Simulation summary

amorphous SiO₂ surface model (OH coverage = 4.1 nm⁻²), band of the antisymmetric C-H stretch of CH3 bonded to Si (4 modes per cell) at the reacting site after the step O-H* + SiMe3(NC4H8) → O-SiMe2(NC4H8)* + CH4, 1.5 nm² per periodic cell / r2SCAN+rVV10 (remark: such values missed their lab check in r2SCAN+rVV10; one small patch, and a learned potential made the glass; the product may have lower forms) / intensity-weighted ⟨ν̃_harm⟩: 3105 cm⁻¹ / anharmonic frequency (Morse estimate): 2978 cm⁻¹ / ν̃_harm with H replaced by ²H: 2296 cm⁻¹